First-principles data

## monoclinic CuI3 (P2/c)
r2SCAN+rVV10 results
shear modulus μ: 11 GPa
modulus of elasticity in tension: 27 GPa

## tetragonal Pb4Y10C3 (I4/mmm)
r²SCAN results
shear modulus μ: 52 GPa
modulus of elasticity in tension: 126 GPa

## TaNb4C5 (Immm)
r²SCAN results
shear modulus μ: 218 GPa
modulus of elasticity in tension: 532 GPa

## cubic Re2Zr4N (Fd-3m)
r²SCAN results
shear modulus μ: 83 GPa
modulus of elasticity in tension: 218 GPa

## tetragonal NiBi2O6 (P42/mnm)
r2SCAN+rVV10 results
shear modulus μ: 66 GPa
modulus of elasticity in tension: 174 GPa

## Li3ScO3 (R-3)
r²SCAN results
shear modulus μ: 78 GPa
modulus of elasticity in tension: 189 GPa

## orthorhombic AuPtBa2 (Amm2)
r²SCAN results
shear modulus μ: 17 GPa
modulus of elasticity in tension: 45 GPa

## hexagonal Pb6GeO8 (P63mc)
r²SCAN results
shear modulus μ: 19 GPa
modulus of elasticity in tension: 46 GPa

## orthorhombic NbTa2 (Fmmm)
r²SCAN results
shear modulus μ: 54 GPa
modulus of elasticity in tension: 148 GPa

## tetragonal Ir4HfY3 (P4/mmm)
r²SCAN results
shear modulus μ: 49 GPa
modulus of elasticity in tension: 133 GPa

## orthorhombic Pt3Ge2 (Cmcm)
GGA-PBEsol results
shear modulus μ: 54 GPa
modulus of elasticity in tension: 149 GPa

## trigonal Sb2S (P-3m1)
r2SCAN+rVV10 results
shear modulus μ: 21 GPa
modulus of elasticity in tension: 54 GPa

## Sc2Ti2O7 (C2/m)
r2SCAN+D4 results
shear modulus μ: 51 GPa
modulus of elasticity in tension: 138 GPa

## ilmenite-type MgGeO3 (R-3)
r2SCAN+U results
shear modulus μ: 108 GPa
modulus of elasticity in tension: 271 GPa

## cubic YB12 (yttrium dodecaboride) (Fm-3m)
r²SCAN results
shear modulus μ: 213 GPa
modulus of elasticity in tension: 484 GPa

## ScHfSb (P4/nmm)
r2SCAN+rVV10 results
shear modulus μ: 42 GPa
modulus of elasticity in tension: 110 GPa